Simulation summary

1. HCOOH* → CHOH* + O* on Mo(110) already carrying 1.7 × 10¹⁴ C<sub>6</sub>H<sub>6</sub>/cm², periodic surface cell of 1.75 square nanometres: optB88-vdW//rev-vdW-DF2 (remark: the same calculation in rev-vdW-DF2 missed its lab check on clean surfaces' barriers; the barrier may be too high, as the path starts above the reactants' lowest state) energy barrier for the surface reaction from the adsorbed initial state 0.47 eV, reverse activation energy relative to the separately adsorbed products 1.49 eV
2. N<sub>2</sub>O* → NO* + N* on Rh(111) with 1.3 hfac ligands per nm² preadsorbed, 1.57 nm² cell, hfac: hexafluoroacetylacetonate: RPBE//rev-vdW-DF2 (remark: the reactant is unbound in this method, so this means little) energy barrier for the surface reaction from the adsorbed initial state 0.32 eV
3. the reaction N2O* → N2* + O* on Ru(0001) precovered with 1.3 dmbd per nm², 1.59 nm² cell, dmbd: 2,3-dimethylbutadiene: RPBE//rev-vdW-DF2 energy barrier for the surface reaction from the adsorbed initial state 0.14 eV, reverse activation energy relative to the separately adsorbed products 3.20 eV, energy of the activated complex relative to the reactant in the gas phase -0.08 eV
4. breakdown of Co(CH<sub>2</sub>CHCH)(CO)<sub>3</sub> already adsorbed on Co/Si-terminated CoSi<sub>2</sub>(110) into Co(CO)<sub>3</sub>* and CH<sub>2</sub>CHCH*: RPBE//rev-vdW-DF2 (remark: further bonds break past the saddle) energy barrier for the surface reaction from the adsorbed initial state 0.17 eV
5. the reaction Ru(chd)(CO)3* → Ru(chd)(CO)2* + CO* on Al-terminated RuAl(100) precovered with 6.2 CH3 per nm², 1.61 nm² cell, chd: 1,3-cyclohexadiene: optB88-vdW//rev-vdW-DF2 (remark: the same calculation in rev-vdW-DF2 missed its lab check on clean surfaces' barriers) energy barrier for the surface reaction from the adsorbed initial state 1.84 eV, energy of the activated complex relative to the reactant in the gas phase 0.95 eV, transition-state energy relative to that on the clean surface, both referenced to the gas phase 2.00 eV
6. the reaction CH3CHCH3* → CH3CCH3* + H* on Mo/Si-terminated tetragonal MoSi2(110): RPBE//rev-vdW-DF2 energy barrier for the surface reaction from the adsorbed initial state 0.77 eV
7. decomposition of chemisorbed or physisorbed CO<sub>2</sub> to surface-bound CO and O on Hf/N-terminated HfN(100): r2SCAN+rVV10//rev-vdW-DF2 (remark: the same calculation in rev-vdW-DF2 missed its lab check) energy barrier for the surface reaction from the adsorbed initial state 0.46 eV, energy of the activated complex relative to the reactant in the gas phase -1.68 eV
8. the reaction AlH2Br* → AlH2* + Br* on Al-terminated D023-ZrAl3(110): optB88-vdW//rev-vdW-DF2 (remark: the same calculation in rev-vdW-DF2 missed its lab check) energy barrier for the surface reaction from the adsorbed initial state 0.23 eV, energy of the activated complex relative to the reactant in the gas phase -1.92 eV
9. SiH<sub>3</sub>CH<sub>3</sub>* → CH<sub>3</sub>* + SiH<sub>3</sub>* on silicon-terminated tetragonal WSi<sub>2</sub>(112) with 14.5 preadsorbed Si atoms/nm², periodic surface cell of 1.24 square nanometres: RPBE//rev-vdW-DF2 (remark: the surface itself rearranges; the layer rearranges into a lower form than its reference; an adsorbed state may be short-lived; the search may have missed a lower arrangement of the layer) energy barrier for the surface reaction from the adsorbed initial state 1.97 eV
10. the reaction Pt(CH3)2(CO)2* → Pt(CH3)2(CO)* + CO* on Pt(111): RPBE//rev-vdW-DF2 energy barrier for the surface reaction from the adsorbed initial state 0.09 eV, energy of the activated complex relative to the reactant in the gas phase -1.02 eV
11. reaction Ir(C2H4)(acac)* → Ir(acac)* + C2H4* on Ir(100), acac: acetylacetonate: optB88-vdW//rev-vdW-DF2 (remark: the same calculation in rev-vdW-DF2 missed its lab check) energy barrier for the surface reaction from the adsorbed initial state 1.32 eV
12. the reaction Al(N(CH3)2)(EtCp)* → Al(EtCp)* + N(CH3)2* on Al-terminated Ni2Al3(10-11): rev-vdW-DF2 (remark: this method missed its lab check) energy barrier for the surface reaction from the adsorbed initial state 0.72 eV
13. reaction Ni(acac)* → Ni(CH3C(O)CHC(CH2)O)* + H* on Si-terminated NiSi2(111), acac: acetylacetonate: RPBE//rev-vdW-DF2 (remark: the barrier may be too low, as DFT didn't follow the whole path) energy barrier for the surface reaction from the adsorbed initial state 0.79 eV
14. the reaction AlClI2* → AlI2* + Cl* on Al-terminated NiAl(100): rev-vdW-DF2 (remark: this method missed its lab check) energy barrier for the surface reaction from the adsorbed initial state 0.30 eV, energy of the activated complex relative to the reactant in the gas phase -2.75 eV
15. the reaction cyclo[CH(SiI2)CHCHCHCH]* → (Cp)* + SiI2* on Sc/Si-terminated ScSi(010) (axes c < a < b): RPBE//rev-vdW-DF2 (remark: a reactant or product has no intact minimum; further bonds break past the saddle) energy barrier for the surface reaction from the adsorbed initial state 0.34 eV
16. reaction SiH3CH3* → CH3* + SiH3* on Si-terminated NbSi2(10-12) precovered with 7.8 CH3 per nm², periodic surface cell of 1.53 square nanometres: optB88-vdW//rev-vdW-DF2 (remark: the same calculation in rev-vdW-DF2 missed its lab check on clean surfaces' barriers; the surface itself rearranges; the barrier may be far too high, as the path may not begin at the reactant's lowest pose; the layer rearranges into a higher form than its reference, and a lower one may exist; may include a further rebuilding of the surface; only an estimate, as no saddle converged) energy barrier for the surface reaction from the adsorbed initial state 1.83 eV
17. Ta(NH)Cl<sub>4</sub>* dissociation into TaCl<sub>4</sub>* + NH* on the nitrogen-terminated (10-11) surface of ε-TaN: rev-vdW-DF2 (remark: this method missed its lab check; a bond is so stretched that an adsorbate may be little more than its pieces; the saddle has no imaginary mode on a rigid slab; the barrier may be too low, as DFT didn't follow the whole path) energy barrier for the surface reaction from the adsorbed initial state 0.85 eV
18. reaction AlCpI* → AlI* + (Cp)* on Al/Cu-terminated θ-CuAl2(101): optB88-vdW//rev-vdW-DF2 (remark: the same calculation in rev-vdW-DF2 missed its lab check) energy barrier for the surface reaction from the adsorbed initial state 0.29 eV
19. elementary reaction SiHCl<sub>3</sub>* → SiHCl<sub>2</sub>* + Cl* on the Si-terminated (111) surface of C54-phase TiSi<sub>2</sub> at a preadsorbed I coverage of 5.9 nm⁻², periodic surface cell of 1.36 square nanometres: RPBE//rev-vdW-DF2 (remark: the layer has a lower arrangement that the search missed; the surface itself rearranges; only an estimate, as no saddle converged; the reactant is unbound in this method, so this means little) energy barrier for the surface reaction from the adsorbed initial state 2.66 eV
20. Ni(CH<sub>2</sub>CHCH<sub>2</sub>)<sub>2</sub>* → Ni(CH<sub>2</sub>CHCH<sub>2</sub>)(CH<sub>2</sub>CHCH)* + H* on the Ni-terminated δ-Ni<sub>2</sub>Si(100) surface (b < a < c setting) with 13.4 Si/nm² preadsorbed, periodic surface cell of 1.05 square nanometres: r2SCAN+rVV10//rev-vdW-DF2 (remark: the same calculation in rev-vdW-DF2 missed its lab check on clean surfaces' barriers; the surface itself rearranges) energy barrier for the surface reaction from the adsorbed initial state 1.41 eV, energy of the activated complex relative to the reactant in the gas phase -2.11 eV
21. SiCl<sub>3</sub>OH* → SiCl<sub>2</sub>OH* + Cl* on the Si-terminated Mo<sub>5</sub>Si<sub>3</sub>(110) surface: RPBE//rev-vdW-DF2 (remark: the reactant is unbound in this method, so this means little) energy barrier for the surface reaction from the adsorbed initial state 0.86 eV
22. SiHCl<sub>3</sub>* → SiCl<sub>3</sub>* + H* on C-precovered, Si-terminated Mo<sub>3</sub>Si(110) (8.9 C/nm²), periodic surface cell of 1.35 square nanometres: optB88-vdW//rev-vdW-DF2 (remark: the same calculation in rev-vdW-DF2 missed its lab check on clean surfaces' barriers; the surface itself rearranges; may include a further rebuilding of the surface) energy barrier for the surface reaction from the adsorbed initial state 0.63 eV
23. reaction SiCH3* → CH3* + Si* on Ni/Si-terminated NiSi(010) (axes b < a < c): RPBE//rev-vdW-DF2 energy barrier for the surface reaction from the adsorbed initial state 1.11 eV
24. reaction AlI3* → AlI2* + I* on Al-terminated γ-TiAl(110) precovered with 17.5 Al per nm², periodic surface cell of 1.37 square nanometres: rev-vdW-DF2 (remark: this method missed its lab check on clean surfaces' barriers) energy barrier for the surface reaction from the adsorbed initial state 0.18 eV, energy of the activated complex relative to the reactant in the gas phase -1.62 eV